First-principles data

- polar orthorhombic (Pca21) ZrO2 with Sr on 6.25% of the cation sites and Mo on 6.25% of the cation sites, stress-free, one quasi-random Zr28Sr2Mo2O64 cell, uniform polarization reversal with the polar and spacer layers swapping roles: r2SCAN (remark: not checked against measurements) energy barrier to polarisation reversal, ΔEb 11.1 meV per formula unit, energy of the polarization-reversed state with respect to the starting state, for a fixed dopant arrangement -4.0 meV per formula unit, spontaneous polarization Ps (half the switched charge along c) 43.6 μC/cm²
- a Ga dangling bond (backed by three As) with Si in place of the Ga near the interface of Al2O3 on In0.5Ga0.5As(110), 1.1 Å into the In0.5Ga0.5As from interface 1, the upper (110) face of In0.5Ga0.5As against Al2O3: HISS (remark: one site in one model; shallow levels aren't counted) stable defect charge at EF − EV = 0, with EV that of In0.5Ga0.5As 2 e, stable charge state at the CBM of In0.5Ga0.5As 0.00 e
- germanium at the coincidence-lattice interface of iridium (111) with the oxygen-terminated (0001) face of α-quartz SiO2, substituting on the most compressed Ir site, one solute atom per 0.83 nm², matched at 13:4 surface cells, rotated by 13.9°, SiO2 strained by -0.4% and -0.4%: r2SCAN (remark: not checked against measurements; an idealized interface, with no sites tried inside the SiO2; the partner has distorted; may depend strongly on the coverage) solute binding energy relative to a substitutional site in bulk Ir, negative if bound -1.17 eV
- dehydrated amorphous SiO2 with strained, exposed Si sites and 1.4 free OH/nm², surface O atom (bonded to 2 Si, and to Zr of the adsorbate; 0.6 Å below the adsorbate-free surface's top heavy atom) beside intact adsorbed ZrCp(NMe2)3, coverage 0.69 per nm²: PBEsol ΔSCF on r2SCAN+rVV10 geometries (remark: its lab check passed, but had no case like this; one small patch, and a learned potential made the glass; the surface is metastable, as it has a lower form; partly dissociated, with a bond stretched by over 18%; at best metastable, as a reacted form is lower) O 1s core-level binding energy (CLBE, from the surface's pre-adsorption vacuum level, aligned to one measured peak) 537.15 eV, ΔEB(O 1s) relative to the substrate line -1.03 eV
- SiC (space group P63mc), Cr on Si's site at the threading edge (a-type) dislocation, 4H polytype, Burgers vector 1/3⟨11-20⟩, line along [0001], glide plane (1-100), lowest core structure found, one defect per 10.1 Å of line: r2SCAN nearest-neighbour distance of Cr in the bulk, charge state 0 1.95 Å, Lowdin charge of Cr, bulk defect in charge state 0 1.12 e, Hirshfeld magnetic moment of Cr in the bulk in charge state 0 1.94 Bohr magnetons, relaxation volume in the bulk, charge state 0 3.0 Å³
- tantalum mononitride (space group P-62m), Os_Ta, the lowest of the inequivalent sites, rich limits set by the pure elements or spontaneous vacancies, ignoring other compounds: RPBE on r2SCAN geometries (remark: not checked against measurements; may not be converged with the cell's size) defect formation energy of dissolved Os, Ta-rich chemical potentials, bulk Os reference 3.85 eV, defect formation energy of dissolved Os, N-rich chemical potentials, bulk Os reference 1.88 eV
- carbon (space group Fd-3m), C_i–Ge_C center, charge -2, atom: C with 3 C at 1.32 to 1.38 Å, part of the defect: HSE06 ΔSCF on r2SCAN geometries (remark: such values missed their lab check; one k-point can split like atoms by about 0.3 eV) C 1s core-level shift relative to the perfect crystal -7.65 eV
- tungsten semicarbide (space group P-31m), Nb_i: PBEsol on r2SCAN geometries (remark: not checked against measurements; it pushes an atom of W off its site) solution energy of Nb relative to bulk Nb 5.40 eV
- Pt adatom on freestanding monolayer 1T-ZrS2: HSE06 (remark: not checked against measurements) binding energy of the free neutral atom to the sheet (positive if bound) 4.18 eV
- gaseous MoCl3(NEtMe), name: trichloro(ethylmethylamido)molybdenum: G0W0@ωB97X-D3(BJ)//ωB97X-D3(BJ) (remark: not checked against measurements) binding energy of occupied level 1 counted down from the HOMO, degenerate levels counted once 8.1 eV, binding energy of occupied level 2 counted down from the HOMO, degenerate levels counted once 8.7 eV, binding energy of occupied level 3 counted down from the HOMO, degenerate levels counted once 10.0 eV, binding energy of occupied level 4 counted down from the HOMO, degenerate levels counted once 10.7 eV, binding energy of occupied level 5 counted down from the HOMO, degenerate levels counted once 11.1 eV, binding energy of occupied level 6 counted down from the HOMO, degenerate levels counted once 11.5 eV
- amorphous Ga-Zn-O with Ga:Zn = 1:1, Zn atom (bonded to 4 O; 3.93 Å from the defect) at an O vacancy (charge 0; the missing O was bonded to 1 Ga and 2 Zn; nearest metals Ga at 1.4 Å, Zn at 1.5 Å, Zn at 1.8 Å, Ga at 3.3 Å and Ga at 3.4 Å): r2SCAN (remark: not checked against measurements; a learned potential made the glass; with the core hole its sign may differ) initial-state chemical shift of the Zn 1s binding energy from its mean in the defect-free film 0.10 eV, initial-state Zn 1s core-level binding energy shift relative to the same atom in the defect-free structure -0.01 eV
- amorphous InGaZnO4 surface with OH at an areal density of 6.9 nm⁻², N atom (in C8H18N2W; bonded to C and W, and to Ga of the surface) of the adsorbed product of the step O-H* + O-W(NtBu)2(NMe2)* → (O)2W(NtBu)2* + HNMe2 (earlier: W(NtBu)2(NMe2)2 binds at O-H and loses NMe2 as HNMe2), coverage 0.86 per nm²: HSE06 ΔSCF on r2SCAN+rVV10 geometries (remark: not checked against measurements; one small patch, and a learned potential made the glass; the surface is metastable, as it has a lower form; the product may have lower forms) core-level N 1s binding-energy shift (relative to N bonded to C and W in gaseous W(NtBu)2(NMe2)2) 0.41 eV
- gaseous WH2F2, name: difluorodihydridotungsten: binary-encounter-Bethe (BEB) theory on G0W0 levels//ωB97X-D3(BJ) (remark: not checked against measurements; a ground state's spin is unsure) total electron-impact ionization cross section at 70 eV 8.22 Å², total electron-impact ionization cross section at 100 eV 8.30 Å², total electron-impact ionization cross section at 200 eV 7.05 Å², total electron-impact ionization cross section at 500 eV 4.41 Å², total electron-impact ionization cross section at 1000 eV 2.74 Å²
- surface reaction Al(N(CH3)2)3(ads) + Ti(CH3)Cl3(ads) → Al(N(CH3)2)3Cl(ads) + Ti(CH3)Cl2(ads) on Al-terminated Al3Ti(110): rev-vdW-DF2 (remark: this method puts whole depositions too far uphill) reaction energy at infinite separation of the adsorbed species 0.54 eV
- (111) face of bare nickel, ordered monolayer of the phosphonic acid C10H6F17O3P (R-PO(OH)2 → RPO3H* + ½ H2, R = 1H,1H,2H,2H-perfluorodecyl), 3.21 molecules per nm², 1 per cell: rev-vdW-DF2 (remark: not checked against measurements) per-molecule reaction energy ΔEr (from the uncoated surface and gaseous reactant, ΔEr < 0 favorable) -2.08 eV, monolayer formation energy per unit area from the uncoated surface and the gas (negative if favourable) -6.7 eV/nm², WF of the uncoated surface 5.38 eV
- Si–N bond cleavage in Si(NHSiH3)F2-NHSiH3 (a silicon nitride cluster model) by OH⁻ with N(CH3)4⁺ in aqueous solution, 3 further explicit waters, etchant at 1 mol/L, its parts already together, associative path: r2SCAN-D4/SMD//B3LYP-D4 (remark: this method missed its lab check; in ωB97M-V/SMD it lies below a neighboring minimum, so is no barrier from that side) Gibbs free energy of TS3 (Si-N bond cleavage and H transfer) relative to the separated reactants at 25 °C -15.4 kJ mol⁻¹
- Ni2Al3 (space group P-3m1), Au migration by the vacancy mechanism, on Ni's site, paired with a vacancy of Ni: r2SCAN (remark: this method missed its lab check; the whole cell distorts, so it may depend on the cell's size; an upper bound) extrinsic diffusion activation energy (fixed vacancy concentration) 2.79 eV
- MoP (space group P-6m2), dissolved Cr, rich limits set by the pure elements or spontaneous vacancies, ignoring other compounds: r2SCAN (remark: this method missed its lab check) equilibrium Ea for Mo-vacancy-assisted diffusion from the ground-state site, Mo-rich 6.18 eV, activation energy for Mo-vacancy-mediated diffusion at equilibrium under P-rich conditions, referenced to the most stable site 4.77 eV
- monoclinic HfO2 (space group P21/c), Zr on Hf's site next to interstitial H, charge 0, spin 1/2, about C1 symmetry, nucleus: Hf with 7 O at 2.06 to 2.25 Å, 3.23 Å from the atom with the most spin: r2SCAN on HSE06 geometries (remark: hardly checked against measurements for such a metal; this charge is never the stable one; the isotropic part lacks core polarization) isotropic hyperfine coupling constant of ¹⁷⁷Hf -18.0 MHz, ¹⁷⁷Hf anisotropic hyperfine parameter b (A∥ = a + 2b) 3.06 MHz
- defect complex V_O + 2 F near the heterointerface of an amorphous HfO2 film on amorphous In3GaZn2O8, 0.0 Å into the amorphous HfO2 from interface 2: HSE06 (remark: one site in one model; includes a wider rearrangement of the stack; a lower structure may be missing; not checked against measurements) E_bind (>0 if bound) with respect to 2 separate F_i at 5.7 Å inside a-HfO2, EF at the a-In3GaZn2O8 valence-band maximum 2.49 eV, dissociation energy into 2 separate interstitial F atoms 5.7 Å into amorphous HfO2 (positive if bound), Fermi level at midgap in amorphous In3GaZn2O8 1.21 eV
- clean (0001) surface of ruthenium, O atom (bonded to C and Ru; O-C 1.27 Å, O-Ru 2.05 Å) of intact adsorbed Ru(acac)3, coverage 0.63 per nm²: r2SCAN on r2SCAN+rVV10 geometries (remark: partly dissociated, with a bond stretched by over 18%) atoms-in-molecules (AIM) charge on O in the ground state -1.11 e
- elemental silicon (space group Fd-3m), Pt on Si's site at the Frank partial of vacancy type, Burgers vector 1/3⟨111⟩, line along ⟨110⟩, fault plane (111), core structure: 5/7 ring, with every atom fourfold, one defect per 15.4 Å of line: HSE06 on r2SCAN geometries (remark: the same calculation in r2SCAN missed its lab check) defect–dislocation binding energy for q = 0, positive for attraction 1.68 eV, defect–dislocation binding energy for q = -1, positive for attraction 1.86 eV
- aqueous reduction reaction [Cu(H2O2)(O2)(H2O)4]⁺ + e⁻ ⟶ [Cu(HO2)2(H2O)3] + H2O, ligand, in any protonation state: peroxide: ωB97M-V/SMD//B3LYP-D4 with no outer waters and a literature proton hydration energy (remark: this method missed its lab check; the method's mean absolute error on like measurements is 0.49 V; a ligand is largely a radical, so the oxidation state is only formal) E°_red (vs. SHE) 0.71 V
- substitutional Zn on the Ir site at the Σ3 (112)[1-10] symmetric tilt grain boundary of CsCl-type IrAl, one solute atom per 0.88 nm²: r2SCAN (remark: not checked against measurements) Rice-Wang ΔW_sep per solute, most favorable free-surface site on either side of the fracture (< 0 embrittling) -1.56 eV, areal change in separation energy caused by the solute, for the most favorable site on either fracture surface -0.28 J m-2, surface segregation energy from a substitutional site in bulk IrAl, solute at its most stable site on either fracture surface (negative if bound) -2.43 eV
- Co (space group Fm-3m), P trapped at a vacancy, ferromagnetic, P next to 12 Co: RPBE minimum P-Co distance 2.52 Å, distance from P to the nearest ideal Co lattice site (vacant) 0.00 Å
- gaseous BiF5, name: bismuth pentafluoride: G0W0@ωB97X-D3(BJ)//ωB97X-D3(BJ) (remark: not checked against measurements) binding energy of occupied level 2 counted down from the HOMO, degenerate levels counted once 16.0 eV, binding energy of occupied level 3 counted down from the HOMO, degenerate levels counted once 16.3 eV, binding energy of occupied level 4 counted down from the HOMO, degenerate levels counted once 16.6 eV, binding energy of occupied level 5 counted down from the HOMO, degenerate levels counted once 17.9 eV, binding energy of occupied level 6 counted down from the HOMO, degenerate levels counted once 22.4 eV, binding energy of occupied level 7 counted down from the HOMO, degenerate levels counted once 37.0 eV
- orthorhombic antimony(III) selenide (space group Pnma), W_i: DD-RSH-CAM shortest W–Se separation, defect charge +6 2.29 Å, shortest W–Se separation, defect charge +5 2.28 Å, shortest W–Se separation, defect charge +4 2.38 Å, shortest W–Se separation, defect charge +3 2.55 Å, shortest W–Se separation, defect charge -1 2.45 Å, shortest W–Se separation, defect charge -2 2.53 Å
- product complex of the gas-phase abstraction Ir(Me-amd)(CO)2 + OH → Ir(CH3NC(CH3)NCH2)(CO)2 + H2O, doublet; Me-amd: N,N'-dimethylacetamidinate: ωB97M-V//ωB97X-D3(BJ) (remark: not checked against measurements) ΔH_298 with respect to the isolated reactants -146.7 kJ mol⁻¹
- intermediate of the Zr(OH)3-OZr(OH)3 + F⁻ reaction (Zr–O cleavage, aqueous, ZrO2 cluster model), no further explicit waters, etchant at 1 mol/L, a path on which the metal first binds the new group; at this point: with the bond whole and a new group other than water on the metal: ωB97M-V/SMD//B3LYP-D4 Wiberg bond order between the central Zr and the leaving O 0.80, IAO charge on the central Zr atom 1.77 e, IAO charge q(O) of the leaving atom -0.86 e, new-bond Zr–F Wiberg index 0.59
- amorphous In-Zn-O with In:Zn = 5:1, Zn atom (bonded to 5 O at 1.98 to 2.10 Å), defect-free, quenched sample 5: LAK on r2SCAN geometries (remark: such values missed their lab check; a learned potential made the glass) ⁶⁷Zn quadrupole coupling constant (C_Q) 15.5 MHz
- WN (space group Pm-3m), added Bi atom, having taken the site of one W, which it pushed off: r2SCAN Bader charge on Bi 1.11 e, μ(Bi) 0 Bohr magnetons, relaxation volume 19.0 Å³, minimum Bi-N distance 2.21 Å
- isolated Al adatom at an Ag-alloyed B-type step edge on Al(111) (Ag in alternate edge sites): transition-state theory on RPBE with r2SCAN+rVV10's prefactor (remark: the same calculation in r2SCAN+rVV10 missed its lab check on barriers; the adatom is metastable, as it's lower once it enters or rearranges the surface; the added element's arrangement is assumed; the prefactor is assumed, and may be tenfold off) per-path rate constant for interlayer exchange down the step at 25 °C 2.3e+10 s⁻¹, per-path rate constant for interlayer exchange down the step at 100 °C 5.7e+10 s⁻¹